Calculated properties

rVV10 predicts that AuP₂I (#51) has an electronic density of states near the Fermi level (within about 0.4 eV) of 0.511 states/eV per atom.

DFT-PBE predicts that silver aluminum telluride (AgAlTe₂) (#6) has an electronic density of states near the Fermi level (within about 0.4 eV) of 0.465 states/eV per atom.

DFT-PBE gives Bi_Se (site 3 of 3) in Nb₂Se₃Te (#156) (16.7% Bi doping) (remark: doubtful: the average over energy may be far from the value at the Fermi level itself, and can even change the other way) an electronic density of states near the Fermi level (within about 0.4 eV) of 0.724 states/eV per atom.

DFT (LDA) gives Sn₂Ge₂Te₃Se (#6) an electronic density of states near the Fermi level (within about 0.4 eV) of 0.098 states/eV per atom and a formation energy referenced to the Pmn21 phases of SnGeSe₂ and SnGeTe₂ of 17.75 meV per atom.

DFT-PBE gives intermetallic Fe₂Co₃Ni₃ (#99) an electronic density of states near the Fermi level (within about 0.4 eV) of 0.856 states/eV per atom, a spin polarization P close to the Fermi level of -49.43 % and a maximum spin magnetic moment on a single atom of 2.761 μB.

DFT-PBEsol predicts that tantalum tungsten nitride (TaWN₂) (#174) (remark: doubtful: the average over energy may be far from the value at the Fermi level itself, and can even change the other way) has an electronic density of states near the Fermi level (within about 0.4 eV) of 0.451 states/eV per atom.

PBE+D3(BJ) predicts that Ba₂BiSbO₆ (#123) (remark: doubtful) has an electronic density of states near the Fermi level (within about 0.4 eV) of 0.140 states/eV per atom.

DFT-PBEsol predicts that lanthanum palladium arsenide (LaPd₂As₂) (#139) has an electronic density of states near the Fermi level (within about 0.4 eV) of 0.340 states/eV per atom.

r2SCAN+D3(BJ) predicts that tin platinum selenide (SnPt₂Se₆) (#164) has an electronic density of states near the Fermi level (within about 0.4 eV) of 0.115 states/eV per atom.

DFT-r2SCAN predicts that Zr_Ti in hafnium titanium carbide (Hf₂TiC₃) (#164) (1-in-4 replacement) has an electronic density of states near the Fermi level (within about 0.4 eV) of 0.127 states/eV per atom.

DFT-PBEsol gives neutral Ni_Al in B2 NiAl (32 atoms/cell) an electronic density of states near the Fermi level (within about 0.4 eV) of 0.475 states/eV per atom.

DFT-PBE predicts that intermetallic NiCuAl₂ (#123) has an electronic density of states near the Fermi level (within about 0.4 eV) of 0.241 states/eV per atom, a polycrystalline shear modulus in the Voigt-Reuss-Hill approximation of 62.41 GPa, a Young's modulus (Voigt–Reuss–Hill average) of 162.8 GPa, an elastic stiffness c11 of 178.6 GPa, an elastic stiffness c12 of 120.2 GPa and an elastic stiffness c13 of 119.9 GPa.

DFT-PBE predicts that intermetallic Co₃Pd (#221) has an electronic density of states near the Fermi level (within about 0.4 eV) of 1.031 states/eV per atom, a spin polarization P close to the Fermi level of -72.37 % and a maximum spin magnetic moment on a single atom of 1.727 μB.

DFT-PBEsol predicts that Sn_Sb in strontium platinum antimonide (SrPtSb) (#187) (doped with 25% tin, biaxially strained by +0.75% in the ordered crystal's own (0001) plane) has an electronic density of states near the Fermi level (within about 0.4 eV) of 0.499 states/eV per atom.

DFT (LDA) predicts that neutral v_S in NbSSe (#187) (24 atoms/cell) (remark: doubtful) has an electronic density of states near the Fermi level (within about 0.4 eV) of 0.599 states/eV per atom.

RPBE gives Hf substituting for Ta in TaMnFe4 (P63mc) (25% Hf) an electronic density of states near the Fermi level (within about 0.4 eV) of 1.080 states/eV per atom, a spin polarization P close to the Fermi level of -3.29 %, a total spin moment per cell of 34.03 μB and a maximum spin magnetic moment on a single atom of 3.068 μB.

DFT-PBE predicts that intermetallic LuZrPt₄ (#12) has an electronic density of states near the Fermi level (within about 0.4 eV) of 0.687 states/eV per atom.

DFT-r2SCAN predicts that Be5Hf (P6/mmm) has an electronic density of states near the Fermi level (within about 0.4 eV) of 0.204 states/eV per atom, a polycrystalline shear modulus in the Voigt-Reuss-Hill approximation of 130.2 GPa, a Young's modulus (Voigt–Reuss–Hill average) of 295.1 GPa, an elastic stiffness c11 of 278.2 GPa, an elastic stiffness c12 of 84.01 GPa and an elastic stiffness c13 of 46.08 GPa.

LAK predicts that Sn₄Si₄C₅Ge₃ (#6) has an electronic density of states near the Fermi level (within about 0.4 eV) of 0.101 states/eV per atom.

PBE+D3(BJ) predicts that intermetallic Mg₃La₃Tl₂Ga (#174) has an electronic density of states near the Fermi level (within about 0.4 eV) of 0.495 states/eV per atom.

DFT-PBE gives a sheet of NbWS4 an electronic density of states near the Fermi level (within about 0.4 eV) of 0.433 states/eV per atom.

DFT-r2SCAN gives Pt3Sn (R-3m) an electronic density of states near the Fermi level (within about 0.4 eV) of 0.287 states/eV per atom.

DFT (LDA) gives Cl substituting for S (next to 1 Mo and 2 Ta) in Ta2WMoS8 (Pmm2) (6.25% Cl) an electronic density of states near the Fermi level (within about 0.4 eV) of 0.331 states/eV per atom.

DFT-r2SCAN predicts that O_N (next to 6 W) in tungsten molybdenum nitride (W₃MoN₄) (#187) (1-in-12 replacement) has an electronic density of states near the Fermi level (within about 0.4 eV) of 0.453 states/eV per atom.

DFT-PBE predicts that neutral Nᵢ in Ta₂W₂GeSi₇ (#8) (36 atoms/cell) has an electronic density of states near the Fermi level (within about 0.4 eV) of 0.255 states/eV per atom.

LAK gives PtPd₂NiSi₃Ge (#6) an electronic density of states near the Fermi level (within about 0.4 eV) of 0.253 states/eV per atom.

DFT-PBEsol predicts that A15 Nb3Os (Pm-3n) has an electronic density of states near the Fermi level (within about 0.4 eV) of 0.665 states/eV per atom.

DFT-PBE predicts that neutral Se_Te in Cr₂SeTe (#164) (32 atoms/cell) has an electronic density of states near the Fermi level (within about 0.4 eV) of 0.536 states/eV per atom, a spin polarization P close to the Fermi level of 62.14 %, a total spin moment per cell of 62.93 μB and a maximum spin magnetic moment on a single atom of 3.675 μB.

r2SCAN+D3(BJ) predicts that 3R-NbS2 (R3m) has an electronic density of states near the Fermi level (within about 0.4 eV) of 0.693 states/eV per atom.

DFT-r2SCAN gives Hf substituting for Ta in TaW (Cmmm) (1 in 16) an electronic density of states near the Fermi level (within about 0.4 eV) of 0.750 states/eV per atom.

DFT-PBE gives Sc substituting for Lu in LuNi2 Laves phase (Fd-3m) (25% Sc) an electronic density of states near the Fermi level (within about 0.4 eV) of 0.769 states/eV per atom.

DFT-PBEsol gives Pb_In (site 2 of 2) in intermetallic KNa₃In₂Al₂ (#115) (1-in-8 replacement) an electronic density of states near the Fermi level (within about 0.4 eV) of 0.246 states/eV per atom.